First-principles data

According to rVV10, ordered PtSe<sub>1.5</sub>Te<sub>0.5</sub> in P2/m, No. 10 has a density of states N(E) averaged over approximately E<sub>F</sub> ± 0.4 eV of 0.329 states/eV per atom.